r²SCAN gives Au3Ga2Bi2 (No. 12) a Ga-site V_zz of -7.97 ×10²¹ V/m², a η_Q(Ga) of 0.35, an absolute value of eQV_zz/h at the gallium nucleus of 33.0 MHz, a maximum gallium nuclear quadrupole resonance (NQR) frequency of 16.8 MHz, a Bi-site V_zz of 22.4 ×10²¹ V/m² and a η_Q(Bi) of 0.62. r²SCAN gives GdCuW2O8 (No. 2) a Gd-site V_zz of -7.55 ×10²¹ V/m², a η_Q(Gd) of 0.56, an absolute value of eQV_zz/h at the gadolinium nucleus of 232 MHz, a maximum gadolinium nuclear quadrupole resonance (NQR) frequency of 122 MHz, a Cu-site V_zz of 7.20 ×10²¹ V/m² and a η_Q(Cu) of 0.90. r²SCAN predicts that LiMgHf2Rh4 (No. 166) has a Li-site V_zz of -0.01 ×10²¹ V/m², a Mg-site V_zz of 0.06 ×10²¹ V/m², a η_Q(Mg) of 0.00, an absolute value of eQV_zz/h at the magnesium nucleus of 0.305 MHz, a maximum magnesium nuclear quadrupole resonance (NQR) frequency of 0.092 MHz and a Hf-site V_zz of 0.19 ×10²¹ V/m². r²SCAN predicts that HfCoZn2 (No. 59) has a Hf-site V_zz of -16.9 ×10²¹ V/m², a η_Q(Hf) of 1, an absolute value of eQV_zz/h at the hafnium nucleus of 1378 MHz, a maximum hafnium nuclear quadrupole resonance (NQR) frequency of 264 MHz, a Co-site V_zz of -2.77 ×10²¹ V/m² and a η_Q(Co) of 0.16. r²SCAN predicts that K4HgF6 (No. 167) has a F-site V_zz of 6.19 ×10²¹ V/m² and a η_Q(F) of 0.13. r2SCAN+U gives TlCdMoF6 (No. 163) a Tl-site V_zz of -3.47 ×10²¹ V/m², a η_Q(Tl) of 0.00, a Cd-site V_zz of 5.96 ×10²¹ V/m², a η_Q(Cd) of 0.00, a Mo-site V_zz of 1.92 ×10²¹ V/m² and a η_Q(Mo) of 0.00. r²SCAN predicts that CoZn6 (No. 65) has a Co-site V_zz of 3.04 ×10²¹ V/m², a η_Q(Co) of 0.93, an absolute value of eQV_zz/h at the cobalt nucleus of 30.9 MHz and a maximum cobalt nuclear quadrupole resonance (NQR) frequency of 6.00 MHz. r²SCAN predicts that In2GeF6 (Fm-3m) has an In-site V_zz of 0.00 ×10²¹ V/m², a Ge-site V_zz of 0.00 ×10²¹ V/m², a F-site V_zz of 11.9 ×10²¹ V/m² and a η_Q(F) of 0.00.